Within DD-PBE0 on HSE06 geometries, the Si_N–Si_N complex in beta-Si₃N₄ (charge -1, spin 1/2, on the N site with 3 Si at a mean 1.73 Å and the N site with 3 Si at a mean 1.73 Å, about C1 symmetry, nucleus: N with 3 Si at 1.69 to 1.77 Å, 1.77 Å from the atom with the most spin) (remark: this charge is never the stable one) is found to have an a_iso(¹⁴N) of 38.8 MHz, a ¹⁴N dipolar HFCC A_dip (A∥ = A_iso + 2A_dip) of 5.44 MHz, a ¹⁴N quadrupole coupling constant e²qQ/h of -1.31 MHz and an atomic spin population (Voronoi partitioning) of 0.124 electrons.